DFT results

Compound	Case	Functional	Remark	Segregation energy from the film's middle (negative if favorable) [eV per Y]
a free-standing (101) film of 6 cation layers cut from tetragonal (P42/nmc) HfO2	indexed on a 3.6 × 3.6 × 5.2 Å cell, bare, doped with 1 Y for Hf and 1 interstitial H per 45 Å² cell, dopants in the second cation layer	r2SCAN on r2SCAN+rVV10 geometries	the same calculation in r2SCAN+rVV10 missed its lab check; the doped film is only metastable; the doped film is only metastable with the dopants in the middle	-0.662
slab model of the tetragonal Hf0.5Zr0.5O2 (101) surface (P42/nmc, free-standing, 6 cation layers)	indexed on a 3.6 × 3.6 × 5.2 Å cell, Hf and Zr in alternate planes, bare, doped with 2 Y for Hf and 1 O vacancy per 45 Å² cell, dopants in the outermost cation layer	r2SCAN on r2SCAN+rVV10 geometries	the same calculation in r2SCAN+rVV10 missed its lab check; the doped film is only metastable; the doped film is only metastable with the dopants in the middle	-0.642